Ag5Bi (R32) by PET-OMat-S (machine-learned potential) => B0 69 GPa